Computed values

Sr2ScGaO5 (space group Ima2), Sc vacancy, in the growth that favours it most / r2SCAN with HSE06 band edges / energy of defect formation with the Fermi level at the gap centre 1.98 eV
ScTiO$_{3}$ (space group R-3), (0001) face, outermost layer Sc, subsurface 3 O / r2SCAN+U / shift of the outer Sc atoms toward the vacuum, relative to the slab midplane -1.24 Å
K2Au2SnS4 (space group P-1), N on S's site, site 2i at 0.28 0.41 0.78, in the growth that favours it most / r2SCAN+rVV10 with HSE06 band edges / E$_{form}$ at the VBM (q = +1) 3.23 eV / E$_{form}$ at the VBM (q = 0) 3.50 eV / E$_{form}$ at the VBM (q = -1) 5.00 eV
Li$_{2}$TaNbO$_{6}$ (space group R3), (11-20) face, outermost layer O, subsurface O and O / DFT (r2SCAN) / avg. surface energy γ$_{s}$ 1.34 J/m^2 / occupied surface-state energy relative to the VBM 0.29 eV / mean tensile surface stress τ (in-plane average) 1.8 N/m